{"formula": "Zn3Y2", "sg": "Immm, #71", "xc": "r²SCAN", "interband ε2 (3 eV)": 5.9, "interband ε2 (5 eV)": 7.6}
{"formula": "SnUN", "sg": "P4/nmm, #129", "xc": "r²SCAN", "interband ε2 (3 eV)": 12, "interband ε2 (5 eV)": 7.8}
{"formula": "GaPdIrZr", "sg": "F-43m, #216", "xc": "r²SCAN", "interband ε2 (3 eV)": 15, "interband ε2 (5 eV)": 16}
{"formula": "Pd2NiSb6", "sg": "P-31m, #162", "xc": "r²SCAN", "interband ε2 (0.5 eV)": 89, "interband ε2 (0.75 eV)": 56, "interband ε2 (1 eV)": 49, "interband ε2 (1.25 eV)": 46, "interband ε2 (1.5 eV)": 42, "interband ε2 (2 eV)": 25}
{"formula": "Ga2Cu3Ni", "sg": "C2/m, #12", "xc": "r²SCAN", "interband ε2 (0.5 eV)": 99, "interband ε2 (0.75 eV)": 54, "interband ε2 (1 eV)": 23, "interband ε2 (1.25 eV)": 13, "interband ε2 (1.5 eV)": 13, "interband ε2 (2 eV)": 15}
{"formula": "ordered Mg0.5Zn0.5Au", "sg": "I-4m2, #119", "xc": "r²SCAN", "interband ε2 (0.5 eV)": 22, "interband ε2 (0.75 eV)": 17, "interband ε2 (1 eV)": 37, "interband ε2 (1.25 eV)": 64, "interband ε2 (1.5 eV)": 43, "interband ε2 (2 eV)": 18}
{"formula": "TaNiPtCu", "sg": "I-4m2", "xc": "r²SCAN", "interband ε2 (0.5 eV)": 52, "interband ε2 (0.75 eV)": 37, "interband ε2 (1 eV)": 35, "interband ε2 (1.25 eV)": 29, "interband ε2 (1.5 eV)": 24, "interband ε2 (2 eV)": 27}
{"formula": "Zn3Pt2Ba3", "sg": "Cmcm, #63", "xc": "r²SCAN", "interband ε2 (3 eV)": 7.6, "interband ε2 (5 eV)": 3.4}
{"formula": "GaIn2Rh2", "sg": "Immm, #71", "xc": "r²SCAN", "interband ε2 (0.5 eV)": 45, "interband ε2 (0.75 eV)": 22, "interband ε2 (1 eV)": 11, "interband ε2 (1.25 eV)": 10, "interband ε2 (1.5 eV)": 10, "interband ε2 (2 eV)": 9.6}
{"formula": "GaAu2Ag6", "sg": "C2/m, #12", "xc": "r²SCAN", "interband ε2 (0.5 eV)": 104, "interband ε2 (0.75 eV)": 34, "interband ε2 (1 eV)": 18, "interband ε2 (1.25 eV)": 19, "interband ε2 (1.5 eV)": 13, "interband ε2 (2 eV)": 7.4}
{"formula": "Y6Ge2PS3", "sg": "C2/m", "xc": "r²SCAN", "interband ε2 (0.5 eV)": 2.0, "interband ε2 (0.75 eV)": 3.3, "interband ε2 (1 eV)": 6.1, "interband ε2 (1.25 eV)": 8.4, "interband ε2 (1.5 eV)": 9.8, "interband ε2 (2 eV)": 8.7}
{"formula": "Sn2NiCa", "sg": "P2_1/m, #11", "xc": "r²SCAN", "interband ε2 (3 eV)": 13, "interband ε2 (5 eV)": 7.3}
{"formula": "Au4Sr3Ge4", "sg": "Immm, #71", "xc": "r²SCAN", "interband ε2 (0.5 eV)": 48, "interband ε2 (0.75 eV)": 52, "interband ε2 (1 eV)": 38, "interband ε2 (1.25 eV)": 32, "interband ε2 (1.5 eV)": 24, "interband ε2 (2 eV)": 11}
{"formula": "Hf3CP2", "sg": "P-3m1, #164", "xc": "r²SCAN", "interband ε2 (3 eV)": 12, "interband ε2 (5 eV)": 9.8}
{"formula": "Ru2NdSi2", "sg": "I4/mmm, #139", "xc": "r²SCAN", "interband ε2 (0.5 eV)": 36, "interband ε2 (0.75 eV)": 29, "interband ε2 (1 eV)": 15, "interband ε2 (1.25 eV)": 13, "interband ε2 (1.5 eV)": 10, "interband ε2 (2 eV)": 16}
{"formula": "skutterudite CoP3", "xc": "r²SCAN", "interband ε2 (0.5 eV)": 0.03, "interband ε2 (0.75 eV)": 0.05, "interband ε2 (1 eV)": 0.40, "interband ε2 (1.25 eV)": 0.65, "interband ε2 (1.5 eV)": 0.85, "interband ε2 (2 eV)": 4.6}
{"formula": "Sr3Ni3Cu", "sg": "Cmcm", "xc": "r²SCAN", "interband ε2 (0.5 eV)": 40, "interband ε2 (0.75 eV)": 34, "interband ε2 (1 eV)": 27, "interband ε2 (1.25 eV)": 24, "interband ε2 (1.5 eV)": 18, "interband ε2 (2 eV)": 15}
{"formula": "PdRuSc6", "sg": "I4/mmm, #139", "xc": "r²SCAN", "interband ε2 (0.5 eV)": 58, "interband ε2 (0.75 eV)": 43, "interband ε2 (1 eV)": 33, "interband ε2 (1.25 eV)": 23, "interband ε2 (1.5 eV)": 16, "interband ε2 (2 eV)": 12}
{"formula": "Al3RhLa3Ge2", "sg": "P-62m, #189", "xc": "r²SCAN", "interband ε2 (0.5 eV)": 6.0, "interband ε2 (0.75 eV)": 17, "interband ε2 (1 eV)": 20, "interband ε2 (1.25 eV)": 19, "interband ε2 (1.5 eV)": 26, "interband ε2 (2 eV)": 25}
{"formula": "Ga2InBa", "sg": "Pnma, #62", "xc": "r²SCAN", "interband ε2 (0.5 eV)": 35, "interband ε2 (0.75 eV)": 24, "interband ε2 (1 eV)": 26, "interband ε2 (1.25 eV)": 25, "interband ε2 (1.5 eV)": 25, "interband ε2 (2 eV)": 25}
{"formula": "BeY4I5", "sg": "C2/m, #12", "xc": "r2SCAN+rVV10", "interband ε2 (3 eV)": 3.7, "interband ε2 (5 eV)": 3.1}
{"formula": "MgPt15Zn4", "sg": "P4/mmm", "xc": "r²SCAN", "interband ε2 (0.5 eV)": 47, "interband ε2 (0.75 eV)": 35, "interband ε2 (1 eV)": 37, "interband ε2 (1.25 eV)": 40, "interband ε2 (1.5 eV)": 30, "interband ε2 (2 eV)": 26}
{"formula": "TlAc2CaN", "sg": "P4/mmm, #123", "xc": "r2SCAN+rVV10", "interband ε2 (0.5 eV)": 35, "interband ε2 (0.75 eV)": 24, "interband ε2 (1 eV)": 18, "interband ε2 (1.25 eV)": 17, "interband ε2 (1.5 eV)": 17, "interband ε2 (2 eV)": 16}
{"formula": "Mg2Ag3Zn", "sg": "Cmmm", "xc": "r²SCAN", "interband ε2 (0.5 eV)": 117, "interband ε2 (0.75 eV)": 60, "interband ε2 (1 eV)": 17, "interband ε2 (1.25 eV)": 8.4, "interband ε2 (1.5 eV)": 6.6, "interband ε2 (2 eV)": 11}